DFT results

Formula & Space group & Case & Theory & Remark & Defect formation energy [eV] \\
\hline
hexagonal Mg7Ga4 & P-6m2 & neutral interstitial magnesium (Mg_i), 33-atom cell, Mg-rich & r2SCAN & - & 0.64 \\
tetragonal TaPt4Zn3 & P4/mmm & neutral platinum-site vacancy (V_Pt) (next to 4 Pt, 4 Ta and 4 Zn), 32-atom cell, from the pure elements & PBEsol & - & 2.72 \\
orthorhombic Y2SSe2 & Cmcm & neutral yttrium-site vacancy (V_Y) (6-fold site), 30-atom cell, from the pure elements & PET-OMat-S (machine-learned potential) & doubtful: the cell, or its vacuum, may be too small for this result & 6.48 \\
monoclinic MgPd7Sb2As2 & C2/m & neutral palladium-site vacancy (V_Pd) (12-fold site), 48-atom cell, from the pure elements & PET-OMAD-S (machine-learned potential) & - & 1.44 \\
orthorhombic Nb3WMo2 & Cmmm & neutral niobium-site vacancy (V_Nb) (next to 6 Mo and 2 Nb), 24-atom cell, from the pure elements & r2SCAN & - & 4.16 \\
triclinic Sn8Si7C & P1 & neutral tin-site vacancy (V_Sn) (site 2 of 8), 32-atom cell, from the pure elements & PBEsol & - & 1.37 \\
Au9CuIn2 & P4/mmm & neutral Au interstitial, 24-atom cell, from the pure elements & HSE06 & doubtful: it includes the strain energy of another functional's geometry & 2.47 \\
rhombohedral BaLaNO & R3m & neutral barium-on-lanthanum antisite defect (Ba_La), 28-atom cell, from the pure elements & r2SCAN+D4 & - & 3.02 \\
monoclinic Sc3Hf2ZrN6 & C2/m & neutral nitrogen-site vacancy (V_N) (site 2 of 2), 36-atom cell, from the pure elements & SOGGA11 & doubtful: it includes the strain energy of another functional's geometry & 3.65 \\
monoclinic BaZnBiSb & C2/m & neutral antimony-on-bismuth antisite defect (Sb_Bi), 32-atom cell, from the pure elements & MACE-MPA-0 (machine-learned potential) & - & -0.03 \\
monoclinic PdNi7GeSi7 & Pm & neutral silicon-site vacancy (V_Si) (site 3 of 7), 32-atom cell, from the pure elements & PET-MAD-S 1.6 (machine-learned potential) & - & 1.69 \\
triclinic Pb7S5Se2 & P-1 & neutral selenium-site vacancy (V_Se), 28-atom cell, from the pure elements & HSE06 & doubtful: it includes the strain energy of another functional's geometry & 2.41 \\